{"formula": "bare W(110)", "case": "reaction [C4H10O3Si]H* + MoCl5 → [C4H10O3Si]MoCl4* + HCl at a full inhibitor layer of butyltrihydroxysilane (bound by Si(nBu)(OH)3 → SiC4H11O3* + ½ H2; 5.4 per nm²), 1.48 nm² cell", "xc": "optB88-vdW//r2SCAN+rVV10", "remark": "not checked against measurements; from a constrained structure, not a true saddle; the adsorbed precursor is ionized, so this holds only at about one per cell", "activation barrier from the adsorbed state [eV]": 2.51}
{"formula": "H-Si(111) surface with each top Si atom singly terminated", "case": "etch step (*Si)SiI3 + HCl(g) → *SiH + SiI3Cl(g) (HCl breaking the last Si-Si back bond), 1.15 nm² cell", "xc": "r2SCAN+rVV10", "remark": "this method missed its lab check on barriers; a lower path may exist", "activation energy from the adsorbed state [eV]": 2.33, "transition-state energy minus the sum of the isolated reactant energies [eV]": 2.10, "reverse activation barrier with respect to the adsorbed final state [eV]": 2.91, "overall reaction barrier, taken as the greatest climb from any state to a later one on the energy profile including desorption [eV]": 2.33}